First-principles data

Q: What does hybrid DFT (HSE06) give for conduction electrons in SmOBr (samarium oxide bromide) (P4/nmm)?
A: The highest power factor over relaxation time (300 K) is 24 ×10¹⁰ W/(m K² s), the highest power factor over relaxation time (600 K) is 60 ×10¹⁰ W/(m K² s) and the highest power factor over relaxation time (900 K) is 91 ×10¹⁰ W/(m K² s).

Task: estimate the HSE06+SOC result for conduction electrons in Bi2ZnZrO6 (R3).
Answer: highest power factor over relaxation time (300 K) 9.6 ×10¹⁰ W/(m K² s), highest power factor over relaxation time (600 K) 23 ×10¹⁰ W/(m K² s) and highest power factor over relaxation time (900 K) 32 ×10¹⁰ W/(m K² s)

Q: What does HSE06+SOC give for hole transport in matlockite-type calcium hydride bromide?
A: The highest power factor over relaxation time (with a coefficient of at least 100 microvolt per K, 300 K) is 6.9 ×10¹⁰ W/(m K² s).

Q: What does r²SCAN+SOC give for hole transport in InSe3 (P1) (remark: The undoped crystal's own electrons and holes change the coefficient by 10 μV/K or more up to 10¹⁹ per cm³ at 900 K, and the second set's often at heavier doping and lower temperature too. Those values, of which some even have their sign reversed, hang on the gap, and on giving electrons and holes the same relaxation time. r2SCAN usually makes a gap too narrow. HSE06 gives these bands a gap of 1.40 eV)?
A: The highest power factor over relaxation time (300 K) is 9.2 ×10¹⁰ W/(m K² s), the highest power factor over relaxation time (600 K) is 17 ×10¹⁰ W/(m K² s) and the highest power factor over relaxation time (900 K) is 26 ×10¹⁰ W/(m K² s).

Task: estimate the r²SCAN+SOC result for holes in BaBeSiO4 (Cm).
Answer: highest power factor over relaxation time (300 K) 18 ×10¹⁰ W/(m K² s), highest power factor over relaxation time (600 K) 36 ×10¹⁰ W/(m K² s) and highest power factor over relaxation time (900 K) 45 ×10¹⁰ W/(m K² s)

Task: estimate the r²SCAN+SOC result for hole transport in AgInP2Se6 (P-31c) (remark: The undoped crystal's own electrons and holes change the coefficient by 10 μV/K or more up to 10¹⁹ per cm³ at 900 K, and the second set's often at heavier doping and lower temperature too. Those values hang on the gap, and on giving electrons and holes the same relaxation time. r2SCAN usually makes a gap too narrow. HSE06 gives these bands a gap of 1.42 eV).
Answer: highest power factor over relaxation time (300 K) 15 ×10¹⁰ W/(m K² s), highest power factor over relaxation time (600 K) 24 ×10¹⁰ W/(m K² s) and highest power factor over relaxation time (900 K) 27 ×10¹⁰ W/(m K² s)

Task: estimate the HSE06+SOC result for hole transport in InF2 (C2/c).
Answer: highest power factor over relaxation time (300 K) 8.5 ×10¹⁰ W/(m K² s), highest power factor over relaxation time (600 K) 18 ×10¹⁰ W/(m K² s) and highest power factor over relaxation time (900 K) 25 ×10¹⁰ W/(m K² s)

Q: What does HSE06+SOC give for conduction electrons in HfSnO4 (I4_1md)?
A: The highest power factor over relaxation time (300 K) is 2.5 ×10¹⁰ W/(m K² s), the highest power factor over relaxation time (600 K) is 6.8 ×10¹⁰ W/(m K² s) and the highest power factor over relaxation time (900 K) is 12 ×10¹⁰ W/(m K² s).

Q: What does HSE06+SOC give for hole transport in YRhTe (F-43m)?
A: The highest power factor over relaxation time (with a coefficient of at least 100 microvolt per K, 300 K) is 4.2 ×10¹⁰ W/(m K² s), the highest power factor over relaxation time (with a coefficient of at least 100 microvolt per K, 600 K) is 14 ×10¹⁰ W/(m K² s) and the highest power factor over relaxation time (with a coefficient of at least 100 microvolt per K, 900 K) is 33 ×10¹⁰ W/(m K² s).

Task: estimate the r²SCAN+SOC result for holes in RbC2N7O6 (P-1) (remark: The holes are so heavy that they may hop rather than move in bands, which the calculation assumes).
Answer: highest power factor over relaxation time (300 K) 3.0 ×10¹⁰ W/(m K² s), highest power factor over relaxation time (600 K) 2.3 ×10¹⁰ W/(m K² s) and highest power factor over relaxation time (900 K) 2.0 ×10¹⁰ W/(m K² s)

Q: What does r²SCAN+SOC give for conduction electrons in RhSiTe (P2_1/c) (remark: The undoped crystal's own electrons and holes change the coefficient by 10 μV/K or more up to 10¹⁸ per cm³ at 600 K and up to 10¹⁹ at 900 K, and the second set's often at heavier doping and lower temperature too. Those values, of which some even have their sign reversed, hang on the gap, and on giving electrons and holes the same relaxation time. r2SCAN usually makes a gap too narrow. HSE06 gives these bands a gap of 0.95 eV)?
A: The highest power factor over relaxation time (300 K) is 23 ×10¹⁰ W/(m K² s), the highest power factor over relaxation time (600 K) is 59 ×10¹⁰ W/(m K² s) and the highest power factor over relaxation time (900 K) is 82 ×10¹⁰ W/(m K² s).

Task: estimate the HSE06+SOC result for hole transport in rhombohedral zinc orthogermanate.
Answer: highest power factor over relaxation time (300 K) 16 ×10¹⁰ W/(m K² s), highest power factor over relaxation time (600 K) 18 ×10¹⁰ W/(m K² s) and highest power factor over relaxation time (900 K) 17 ×10¹⁰ W/(m K² s)

Q: What does HSE06+SOC give for conduction electrons in Ti(SeO3)2 (P2_1/c)?
A: The highest power factor over relaxation time (300 K) is 17 ×10¹⁰ W/(m K² s), the highest power factor over relaxation time (600 K) is 29 ×10¹⁰ W/(m K² s) and the highest power factor over relaxation time (900 K) is 31 ×10¹⁰ W/(m K² s).

Task: estimate the HSE06+SOC result for conduction electrons in ordered Mg0.5Cd0.5SiP2 (I-4).
Answer: highest power factor over relaxation time (with a coefficient of at least 100 microvolt per K, 300 K) 2.6 ×10¹⁰ W/(m K² s), highest power factor over relaxation time (with a coefficient of at least 100 microvolt per K, 600 K) 19 ×10¹⁰ W/(m K² s) and highest power factor over relaxation time (with a coefficient of at least 100 microvolt per K, 900 K) 44 ×10¹⁰ W/(m K² s)

Q: What does r²SCAN+SOC give for hole transport in Sn2O3 (ditin trioxide) (R-3)?
A: The highest power factor over relaxation time (with a coefficient of at least 100 microvolt per K, 600 K) is 10 ×10¹⁰ W/(m K² s).

Task: estimate the r²SCAN+SOC result for conduction electrons in Ag3SnP7 (P2_1/m) (remark: The undoped crystal's own electrons and holes change the coefficient by 10 μV/K or more up to 10¹⁹ per cm³ at 900 K, and the second set's often at heavier doping and lower temperature too. Those values hang on the gap, and on giving electrons and holes the same relaxation time. r2SCAN usually makes a gap too narrow. HSE06 gives these bands a gap of 1.09 eV).
Answer: highest power factor over relaxation time (300 K) 8.5 ×10¹⁰ W/(m K² s), highest power factor over relaxation time (600 K) 23 ×10¹⁰ W/(m K² s) and highest power factor over relaxation time (900 K) 35 ×10¹⁰ W/(m K² s)